According to r2SCAN, Ra2AlNbO6 (Fm-3m) has an E$_{form}$ of -3.1 eV per atom.
According to r2SCAN+rVV10, AuCsCl$_3$ (P4/mbm) (spin polarisation off) has an E$_{form}$ of -1.2 eV per atom.